Compound  Symmetry  Method  Remark  Result
LaNi2Ga5  Immm  r2SCAN  -  unscreened Drude ħω_p 5.00 eV; minimum principal-axis bare plasma energy ħω_p,min 4.32 eV; energy of the lowest plasmon mode 13.94 eV; LSPR quality factor −ε′/ε″ (λ = 633 nm) 0.10; solar absorptivity of the opaque material 41 %; visible light transmission (VLT) through a 10 nm film 23 %
Sc2NiSi3  Fmmm  r2SCAN  -  mean Bader charge on scandium atoms 1.59 e; mean Bader charge on nickel atoms -1.16 e; mean Bader charge on silicon atoms -0.68 e
Cs5Tc2N6  C2/c  r2SCAN+rVV10 shifted to the HSE06 gap  -  index of refraction along b at a wavelength of 589 nm 2.13; refractive index at 589 nm for light polarized along a 2.35; RI (λ = 589 nm, ⊥ ab plane) 2.55
AuCu3-type ThSn3  -  r2SCAN  -  distance between the nearest thorium and tin atoms 3.35 Å
ScZrGa4  Imm2  r2SCAN  -  Sc 3d projected DOS at the Fermi level (states/eV per Sc atom) 0.69; Zr 4d projected DOS at the Fermi level (states/eV per Zr atom) 0.71; Ga 4s projected DOS at the Fermi level (states/eV per Ga atom) 0.025; Ga 4p projected DOS at the Fermi level (states/eV per Ga atom) 0.16
BiTeSe  C2/m  r2SCAN+rVV10  elastically unstable  C11 32.3 GPa; C12 18.5 GPa; C13 13.5 GPa; C22 57.1 GPa; C23 9.5 GPa; C33 59.1 GPa
C19H11Br2NO  P-1  r2SCAN+rVV10  -  electron m* at 7° relative to the c axis 2.1 mₑ; electron m* at 4° relative to the a axis 3.1 mₑ
Ni2PdPtGe2  P4mm  r2SCAN  -  magnitude of the Pd quadrupole coupling constant 58.6 MHz; max. NQR freq. (Pd) 17.6 MHz
(NH4)2NaRh(NO2)6  Fm-3  HSE06  -  computed Eg^dir 4.56 eV; computed Eg (with SOC) 4.47 eV
Ba2Ag2SbAs  P-6m2  r2SCAN+rVV10  -  distance between the nearest silver and arsenic atoms 2.73 Å; distance between the nearest silver and antimony atoms 2.73 Å; distance between the nearest barium and arsenic atoms 3.49 Å
CsGaSbH  P3m1  r2SCAN+rVV10 shifted to the HSE06 gap  -  refractive index extrapolated to infinite wavelength 2.82; high-frequency relative permittivity 7.96; refractive index at 589 nm 2.98; long-wavelength refractive-index anisotropy 0.676; double refraction for 589 nm light 0.631; direct absorption onset at α = 1 μm⁻¹ 1.37 eV
MnRh5Se8  F-43m  r2SCAN  -  ⟨V_Bader⟩(Mn) 15.1 Å^3; ⟨V_Bader⟩(Rh) 16.8 Å^3; ⟨V_Bader⟩(Se) 23.1 Å^3
Fr2Rh3S4  Fmmm  r2SCAN+rVV10 shifted to the HSE06 gap  -  refractive index at 589 nm for light polarized along a 3.49; index of refraction along b at a wavelength of 589 nm 3.44; refractive index along the c axis at 589 nm 2.59
LaFe2SiC  Cmcm  r2SCAN  -  resistivity–mean free path product along the worst axis 42.6 ×10⁻¹⁶ Ω m²
CuNb(PO4)2  P21/m  HSE06  -  computed Eg 1.2 eV
Cs2RbTl3I6  C2/m  r2SCAN+rVV10  -  mean Bader charge on cesium atoms 0.80 e; mean Bader charge on rubidium atoms 0.82 e; mean Bader charge on thallium atoms 0.61 e; mean Bader charge on iodine atoms -0.71 e